Within r²SCAN+rVV10, MnZr3O8 [R-3m] (on the lattice of MnRh3O8) is found to have a maximum local spin moment of 2.784 μB and a median energy of optical transitions of 7.611 eV.

Within HSE06 hybrid DFT, Ag$_{2}$MoBr$_{6}$ [R$\bar{3}$] (uniaxially strained by +1% along [11$\bar{2}$0]) is found to have a maximum local spin moment of 1.856 μB.

GdZnAsO [P4/nmm] was studied in DFT (PBEsol), where its maximum local spin moment equals 6.762 μB.

Within r2SCAN meta-GGA, Na$_{6}$CrS$_{4}$ [P6$_{3}$mc] (ferromagnetic configuration) is found to have a maximum local spin moment of 3.564 μB.